Formula, Space group, Functional, Result
Hf₂TiNiPd₃As₄, "Pm, No. 6", DFT (r2SCAN), nearest-neighbour Ni–As distance 2.37 Å; nearest-neighbour Pd–As distance 2.47 Å; nearest-neighbour Hf–As distance 2.58 Å; nearest-neighbour Ti–As distance 2.64 Å
CsKNiI₄, "P2₁/m, No. 11", r²SCAN+U+rVV10, nearest-neighbour Ni–I distance 2.58 Å; nearest-neighbour K–I distance 3.54 Å; nearest-neighbour Cs–I distance 3.80 Å